Calculated properties

titanium(III) nitride (Fm3̄m, No. 225), F atom adsorption on the (100) surface, unreconstructed vicinal (501) surface, steps along [010], terrace width 10.5 Å, one F atom per 8.4 Å of step length by DFT-PBEsol (remark: the same calculation in r2SCAN+rVV10 missed its lab check) -> step binding energy (most stable step site vs. most stable terrace site, positive if the step is favored) 0.88 eV, change in step formation energy per unit length when F moves from a terrace site to a step site -105 meV/Å, log₁₀ of the step/terrace Boltzmann population ratio per site at 25 °C (lowest-energy site of each, dilute limit) 14.9, log₁₀ of the step/terrace Boltzmann population ratio per site at 200 °C (lowest-energy site of each, dilute limit) 9.4, log₁₀ of the step/terrace Boltzmann population ratio per site at 400 °C (lowest-energy site of each, dilute limit) 6.6
wolfram (Im3̄m, No. 229), foreign Sn atom on the (110) crystal face, unreconstructed vicinal (5 4 1̄) surface, steps along [11̄1], terrace width 11.6 Å, one Sn atom per 8.2 Å of step length by DFT-PBEsol (remark: the same calculation in r2SCAN+rVV10 missed its lab check) -> step binding energy (most stable step site vs. most stable terrace site, positive if the step is favored) 0.43 eV, change in step formation energy per unit length when Sn moves from a terrace site to a step site -52 meV/Å, log₁₀ of the step/terrace Boltzmann population ratio per site at 25 °C (lowest-energy site of each, dilute limit) 7.3, log₁₀ of the step/terrace Boltzmann population ratio per site at 200 °C (lowest-energy site of each, dilute limit) 4.6, log₁₀ of the step/terrace Boltzmann population ratio per site at 400 °C (lowest-energy site of each, dilute limit) 3.2